First-principles data

orthorhombic lithium titanium oxyphosphate | r2SCAN | net moment: 0.00 μB per atom
cubic Ca3LiO (210) (Pm-3m, cubic) | r2SCAN | work function: 2.77 eV
Cs3KSe4 (Immm) | HSE06 with spin-orbit coupling where it matters, averaged at 300 K | mean hole mass in HSE06: 3.07 mₑ
cubic Mn2U (Fd-3m, cubic) | r2SCAN | density: 11.81 g/cm³ | energy above competing phases: 121 meV/atom | cohesive energy: 3.93 eV/atom | states at Fermi level: 1.01 per eV per atom [measured: density = 12.57 g/cm³ (C15)]
monoclinic Be3O7Si2 (P2_1, monoclinic), temperature: 300 | Boltzmann equation in r2SCAN | mean lattice thermal conductivity in r2SCAN at 300 K: 38.5 W/(m K) | lattice thermal conductivity in its worst direction at 300 K by the Boltzmann equation in r2SCAN: 28.10 W/(m K) | ratio of the best direction's lattice thermal conductivity to the worst's at 300 K by the Boltzmann equation in r2SCAN: 1.85 | mean width of the phonons, as a share of their frequency, at 300 K by the Boltzmann equation in r2SCAN: 0.40 % | share of the lattice thermal conductivity that is tunnelling between modes at 300 K by the Boltzmann equation in r2SCAN: 1.00 %
Rb3Cd7TlIn3Sb13 (R3m) | r2SCAN+rVV10 | energy of formation: -0.24 eV per atom
trigonal Cu6MgZn5 (P-3m1, trigonal) | r2SCAN, quasi-harmonic to first order | mean linear thermal expansion at 300 K by r2SCAN: 20.0 10⁻⁶/K | mean Grüneisen parameter at 300 K by r2SCAN: 2.28 | thermal pressure coefficient at 300 K by r2SCAN: 7.02 MPa/K
cubic nickel(IV) oxide (Fd-3m, cubic) | r2SCAN+U, at 300 K with vibrations | volume at 300 K with vibrations by r2SCAN+U: 10.11 Å³ per atom
orthorhombic indium mononitride (Pbam, orthorhombic) | HSE06 | computed least direct gap: 0.71 eV [measured: InN (wurtzite, P63mc): band gap = 0.67 eV (300 K)]
monoclinic AgCu4Na3O8 (P2/m, monoclinic) | Boltzmann equation in r2SCAN+U | ratio of the lattice thermal conductivity in r2SCAN+U at 300 K in the best direction to that in the worst: 5.2 | lattice thermal conductivity in r2SCAN+U at 300 K in the worst direction: 2.97 W/(m K) | mean width of the phonons, as a share of their frequency, in r2SCAN+U at 300 K: 2.4 % | mean lattice thermal conductivity at 300 K by the Boltzmann equation in r2SCAN+U: 7.78 W/(m K)
tetragonal Al4CuSc (I4/mmm, tetragonal) | r2SCAN | resistivity at 300 K: 8.4 μΩ cm
tetragonal Al2As4CdSi (I-4, tetragonal) | r2SCAN | energy of formation: -0.38 eV per atom